Calculated properties

Sc2HfTe4 in Cmmm was studied in DFT-r2SCAN, where its formation enthalpy equals -1.22 eV per atom.
Within r2SCAN+D3(BJ), Ru4Zr3Ge in Im-3m is found to have an average volume per atom of 16.0 Å³ per atom.
In3GaAlN5 in R3m was studied in PET-OMAD-S (machine-learned potential), where its average volume per atom equals 13.6 Å³ per atom.
Within B3LYP+SOC, SrMg2F6 in P-31m is found to have a computed min. direct gap of 9.679 eV.
Ta3NbAsSb3 in Cm was studied in HISS, where its computed electronic band gap equals 0.00 eV.
Within DFT-HSE06, Y2HfTi3Ir4 in C222 (+0.8% uniaxial strain along [100]) is found to have an electronic DOS in a window of about ±0.2 eV centered on the Fermi energy of 0.731 states/eV per atom, a strain energy of 0.604 meV atom⁻¹ and a uniaxial stress (tension positive) of 1.201 GPa.
Within DFT-PBEsol, InBPSb in R3m is found to have a formation enthalpy of 0.12 eV per atom.
WIn2SbO8 in Cmmm was studied in DFT-PBEsol, where its lowest optical phonon frequency at Γ (imaginary shown as negative) equals 92.48 1/cm.
ZrRuNiMg in F-43m (constrained to the ZrRuNiIn lattice) was studied in optB88-vdW (remark: doubtful), where its largest atomic spin magnetic moment equals 0.000 μB.
GeSi8C in R3m (at 16 GPa) was studied in DFT-HSE06, where its electronic DOS in a window of about ±0.2 eV centered on the Fermi energy equals 0.046 states/eV per atom.
Within DFT-PBEsol, Mg4SiGe in R-3m is found to have a GH of 45.39 GPa, a Hill-averaged Young's modulus of 106.8 GPa, an elastic modulus C11 of 115.2 GPa, an elastic modulus C12 of 24.96 GPa, an elastic modulus C13 of 25.02 GPa and an elastic modulus C33 of 115.5 GPa.
Pb4CdS3Se2 in R3m was studied in HSE03+SOC, where its computed min. direct gap equals 0.780 eV.
Mg3Co4Si4 in I-43m was studied in MACE-MPA-0 (machine-learned potential), where its lowest optical phonon frequency at Γ (imaginary shown as negative) equals 70.99 1/cm.
Within DFT-PBEsol, TaPd2P2 in P-3m1 is found to have a lowest optical phonon frequency at Γ (imaginary shown as negative) of 118.2 1/cm.
Within DFT-r2SCAN, Cu2TlAlSeS3 in P1 is found to have a density ρ of 5.268 g/cm3, an average nearest-neighbor distance of 2.335 Å, an a of 5.519 Å, a cell length b of 5.521 Å, a c of 6.743 Å and an average nearest-neighbor distance around Se (CN = 4) of 2.491 Å.
Within DFT (LDA), Ge2TeS2Se in Cm is found to have a formation enthalpy of -0.16 eV per atom.
Within HISS+SOC, Sc2Ru3Sn in P-3m1 is found to have an electronic DOS in a window of about ±0.2 eV centered on the Fermi energy of 0.426 states/eV per atom.
Within DFT-r2SCAN, MgZn5SSe5 in Cm is found to have a formation enthalpy of -0.82 eV per atom.
Within B1WC, Ca3PI3 in Pm (on the lattice of Cd3PI3) is found to have a computed min. direct gap of 1.966 eV.
La4Pt4SbP3 in Imm2 was studied in DFT-PBEsol, where its formation enthalpy equals -1.33 eV per atom.
Within DFT-r2SCAN, BeZn3Se3Te in P3m1 is found to have an average volume per atom of 22.8 Å³ per atom.
Within PBEsol+D3(BJ), KCuCl2 in I-42d (ε_biax = +0.75% in the (001) plane) is found to have a computed electronic band gap of 1.03 eV.
Ca2Ge2TeSe3 in Pm was studied in DFT-PBEsol, where its me* equals 0.20 m_0.
Ti6NbMo2Ni3 in Cmmm was studied in DFT-HSE06, where its formation enthalpy equals -0.18 eV per atom.